{"compound": "NV", "space_group": "P63mc, no. 186", "system": "at 9 gigapascals", "method": "LDA", "electronic DOS g(EF) [states/eV per atom]": 0.407, "average vF [10⁵ m/s]": 2.369}
{"compound": "CsCu3S2", "space_group": "P-3m1, no. 164", "system": "uniaxial [1-100] strain of -1.5%", "method": "PET-MAD-S 1.6 (machine-learned potential)", "volume [Å³/atom]": 26.9}